DFT results

S3SeZn4 (space group P-43m), point defect Sn_Se, an ordered alloy / r²SCAN (remark: the spin is unsure) / Sn site-projected magnetic moment inside the PAW augmentation sphere, defect charge 0: 0.56 μ_B / Sn site-projected magnetic moment inside the PAW augmentation sphere, defect charge -1: 0.28 μ_B